Computed values

| formula | space group | system | method | work function [eV] |
|---|---|---|---|---|
| Sr5Hg2 | C2/c | (111) surface | r2SCAN | 2.52 |
| Hf₆ON₂ | P-31m | (11-22) surface plane | r2SCAN | 2.99 |
| W₆Mo | R-3 | (35-81) surface plane | r2SCAN | 4.26 |
| A15 Mo₃Pt | Pm-3n | (211) surface plane | r2SCAN | 4.44 |
| Rh₇Ir₂ | P-31m | (2-1-12) surface plane | r2SCAN+rVV10 | 4.95 |
| BaSrAuSi₃ | Fmmm | (111) surface plane | r2SCAN | 2.95 |
| ScFeCo₂ | Fm-3m | (331) surface plane | r2SCAN | 3.78 |
| YRh4Ge2 | Pnma | (110) surface | r2SCAN | 3.85 |
| MoGeAs | C2/m | (20-1) surface plane | r2SCAN | 4.64 |
| Mn5Ga2Si | Cmcm | (001) surface | r2SCAN | 4.05 |
| Li4Sn3 | Immm | (112) surface | r2SCAN | 3.63 |
| YOsB₂ | Pnma | (100) surface plane | r2SCAN | 2.76 |
| Nd₂Pt₃Sn₅ | Cmc2₁ | (100) surface plane | r2SCAN | 3.99 |
| Zr₂Zn | I4/mmm | (105) surface plane | r2SCAN+rVV10 | 3.87 |
| WMoSi₄ | P4/mmm | (101) surface plane | r2SCAN | 5.10 |
| Ni₂NbGa | P6₃/mmc | (10-16) surface plane | r2SCAN | 4.11 |